Calculated properties

crystal & case & theory & highest occupied orbital eigenvalue ε$_{H}$ at 1.1 Å [eV] & highest occupied orbital eigenvalue ε$_{H}$ at 1.2 Å [eV] & highest occupied orbital eigenvalue ε$_{H}$ at 1.3 Å [eV] & highest occupied orbital eigenvalue ε$_{H}$ at 1.4 Å [eV] & highest occupied orbital eigenvalue ε$_{H}$ at 1.5 Å [eV] & highest occupied orbital eigenvalue ε$_{H}$ at 1.6 Å [eV] \\
\hline
B–Re pair (neutral atoms, isolated) & lowest electronic state identified & scalar-relativistic r2SCAN & -4.54 & -4.94 & -5.16 & -5.27 & -5.35 & -5.43 \\